Calculated properties

At the r2SCAN level, Sb on Ga's site in β-Ga2O3 [C2/m] (on the Ga site with 6 O neighbours at a mean 2.00 Å, net spin 1 μB at charge +1 and 0 μB at charge 0) (remark: one charge is never the lowest (negative U); the host also self-traps holes; such energies were too low in their lab check) shows a vertical transition energy for radiative hole capture, initial charge state 0 of 1.42 eV. According to r2SCAN, interstitial C at the Σ7 (321)[-111] symmetric tilt grain boundary in bcc W (coverage of 1 C per 0.38 nm² of grain boundary, strained in tension perpendicular to the boundary at 0 K without Poisson contraction, 60-site bicrystal supercell with a smallest lateral dimension of 5.5 Å and boundaries separated by 13 Å) (remark: not checked against measurements; too small to tell from the scatter between runs) has a relative change in theoretical tensile strength from the clean GB of 1.9 %.